Computed values

When neutral Zn_Al in LaZnAl (No. 12) (periodic cell with 24 atoms) is calculated with r2SCAN+SOC, the DOS near E_F (about ±0.4 eV) is 0.474 states/eV per atom. We ran HSE12s on O_N in Hf₂ZrCN₂ (No. 12) (on 1 of 10 sublattice sites) and found that its DOS near E_F (about ±0.4 eV) is 0.224 states/eV per atom. When neutral Znᵢ in LaZnGa₃ (No. 107) (periodic cell with 25 atoms) is calculated with GGA-PBEsol, the DOS near E_F (about ±0.4 eV) is 0.324 states/eV per atom. We ran HSEsol on Mo_Hf in Sc₄Hf₃TaN₈ (No. 166) (on 1 of 6 sublattice sites) and found that its DOS near E_F (about ±0.4 eV) is 0.212 states/eV per atom. We ran HSE on neutral v_Sb (site 1 of 5) in Ga₆PSb₅ (No. 6) (periodic cell with 24 atoms) and found that its DOS near E_F (about ±0.4 eV) is 0.218 states/eV per atom. When Sb_W (site 1 of 2) in SnW₂MoS₈ (No. 25) (on 1 of 4 sublattice sites) is calculated with r2SCAN+D3(BJ), the DOS near E_F (about ±0.4 eV) is 0.270 states/eV per atom. When Mg2Rh5ZnB2 (P4/mbm) is calculated with r2SCAN+SOC, the DOS near E_F (about ±0.4 eV) is 0.317 states/eV per atom. When O_B in CrB-type nickel monoboride (25% O doping) is calculated with vdW-DF-cx+U, the DOS near E_F (about ±0.4 eV) is 0.396 states/eV per atom. We ran HISS on W substituting for Fe in FeIr3 (P4/mmm) (1 in 8) and found that its DOS near E_F (about ±0.4 eV) is 0.569 states/eV per atom, its electron spin polarization in an energy window around E_F is 4.29 %, its total magnetic moment per cell is 4.233 μ_B and its highest spin magnetic moment among all atomic sites is 3.782 μ_B. When Co substituting for W (14-fold site) in W (Pm-3n) (1 in 32) is calculated with r²SCAN, the DOS near E_F (about ±0.4 eV) is 0.419 states/eV per atom, the electron spin polarization in an energy window around E_F is -0.43 %, the total magnetic moment per cell is 2.389 μ_B and the highest spin magnetic moment among all atomic sites is 1.855 μ_B. When CuZn₂Al (No. 139) is calculated with HSE12s, the DOS near E_F (about ±0.4 eV) is 0.269 states/eV per atom. When Ge_Si in TiTa₂Si₂ (No. 127) (on 1 of 12 sublattice sites) is calculated with v2-sregTM, the DOS near E_F (about ±0.4 eV) is 0.349 states/eV per atom. When Au substituting for Ag in AgSnBi (F-43m) (25% Au) is calculated with r²SCAN (remark: doubtful), the DOS near E_F (about ±0.4 eV) is 0.307 states/eV per atom. When Fe₃Pt₂Pd₂Ni₃ (No. 99) is calculated with GGA-PBEsol, the DOS near E_F (about ±0.4 eV) is 1.061 states/eV per atom, the electron spin polarization in an energy window around E_F is -45.60 %, the VRH shear modulus G is 90.43 GPa, the Young's modulus (Voigt–Reuss–Hill average) is 239.0 GPa, the elastic modulus C11 is 379.1 GPa and the elastic modulus C12 is 111.6 GPa. When a neutral Ta vacancy (17-fold site) in Ta5BGe3 (P63/mcm) (36-atom cell) is calculated with HSE, the DOS near E_F (about ±0.4 eV) is 0.335 states/eV per atom. We ran r²SCAN on Zn substituting for Ni in CoPt9Ni2 (P4/mmm) (1 in 8) and found that its DOS near E_F (about ±0.4 eV) is 1.012 states/eV per atom, its electron spin polarization in an energy window around E_F is -30.43 %, its total magnetic moment per cell is 23.16 μ_B and its highest spin magnetic moment among all atomic sites is 2.298 μ_B. We ran mBEEF on neutral In_Mg (next to 12 Mg) in Mg₇In (No. 12) (periodic cell with 32 atoms) and found that its DOS near E_F (about ±0.4 eV) is 0.406 states/eV per atom. When neutral v_C (site 1 of 2) in Ti₂CN (No. 2) (periodic cell with 24 atoms) is calculated with HSE, the DOS near E_F (about ±0.4 eV) is 0.272 states/eV per atom. We ran HSE on neutral v_Au (11-fold site) in Ni₂AuIn₂ (No. 156) (periodic cell with 30 atoms) and found that its DOS near E_F (about ±0.4 eV) is 0.417 states/eV per atom. We ran SOGGA on Hf_Ti in Ti₃AuC (No. 221) (on 1 of 21 sublattice sites) and found that its DOS near E_F (about ±0.4 eV) is 0.688 states/eV per atom. We ran r²SCAN on Mn2Ni5Ge (Pbam) and found that its DOS near E_F (about ±0.4 eV) is 0.414 states/eV per atom, its electron spin polarization in an energy window around E_F is -9.56 % and its highest spin magnetic moment among all atomic sites is 3.722 μ_B. When neutral Auᵢ in Y₃Pt₂Au₃ (No. 157) (periodic cell with 24 atoms) is calculated with r2SCAN+SOC, the DOS near E_F (about ±0.4 eV) is 0.502 states/eV per atom. When Cd_Ir (next to 3 Ir and 7 Si) in Ir₄Si₅ (No. 11) (on 1 of 16 sublattice sites) is calculated with r2SCAN+SOC, the DOS near E_F (about ±0.4 eV) is 0.159 states/eV per atom. When In4Sn2GaBi (P-4m2) is calculated with GGA-PBEsol, the DOS near E_F (about ±0.4 eV) is 0.497 states/eV per atom. We ran HSE on neutral Hf_Ti (site 1 of 4) in HfTi₄NbN₆ (No. 156) (periodic cell with 48 atoms) and found that its DOS near E_F (about ±0.4 eV) is 0.330 states/eV per atom. We ran r²SCAN on B substituting for C (next to 1 Mo and 3 Si) in WMoSi3C5 (R3m) (1 in 20) (remark: doubtful: the average over energy may be far from the value at the Fermi level itself, and can even change the other way) and found that its DOS near E_F (about ±0.4 eV) is 0.324 states/eV per atom. We ran r2SCAN-L on Pt₃Ag₄ (No. 146) and found that its DOS near E_F (about ±0.4 eV) is 0.622 states/eV per atom. When Pt₅InGe (No. 123) is calculated with WC, the DOS near E_F (about ±0.4 eV) is 0.475 states/eV per atom. When 1T-VS2 (P-3m1) is calculated with revTPSS, the DOS near E_F (about ±0.4 eV) is 0.568 states/eV per atom, the electron spin polarization in an energy window around E_F is 26.29 % and the highest spin magnetic moment among all atomic sites is 0.803 μ_B. When TaMo₁₀ (No. 12) is calculated with r²SCAN, the DOS near E_F (about ±0.4 eV) is 0.547 states/eV per atom. We ran HSE on Au7Ag2In2 (C2/m) and found that its DOS near E_F (about ±0.4 eV) is 0.246 states/eV per atom. When neutral v_Ti (11-fold site) in Ti₅GeSi₂ (No. 69) (periodic cell with 32 atoms) is calculated with HSE, the DOS near E_F (about ±0.4 eV) is 0.692 states/eV per atom.